We ran r²SCAN on the zirconium–oxygen complex (Zr$_\text{La}$–O$_\text{i}$) in hexagonal lanthanum oxide (P-3m1, no. 164) (defect charge +1, O site with CN = 6, C1 point symmetry) and found that its oxygen–oxygen bond distance in the defect centre is 1.460 Å and its total spin magnetic moment is 0 Bohr magnetons.